First-principles data

Compound & Space group & Functional & Remark & Formation energy per atom [eV/atom] \\
\hline
ZrTaNi4Si4 & Cmmm & hybrid DFT (HSE06) & - & -0.72 \\
Hf$_5$S$_3$Zr & R3 & DFT (r2SCAN) & - & -1.17 \\
Fe3Co4Pd3 & P3m1 & BEEF-vdW & doubtful: it includes the strain energy of another functional's geometry & 0.13 \\
Co$_6$Fe$_4$GeMn & Imm2 & DFT (PBEsol) & - & -0.08 \\